First-principles data

LAK on r²SCAN geometries run on amorphous InGaZnO4 (cooled at 3 K/ps), In atom (bonded to 6 O; 3.83 Å from the defect) at interstitial H (charge -1; as H on metal; nearest metals In at 1.8 Å, Ga at 1.9 Å, Ga at 2.5 Å, Ga at 2.8 Å and In at 3.8 Å) (remark: such values missed their lab check, which had only other elements; a learned potential made the glass; usually not the lowest form at this charge; includes a lasting rearrangement of the glass) finished: quadrupole coupling C_Q of ¹¹⁵In = 192 MHz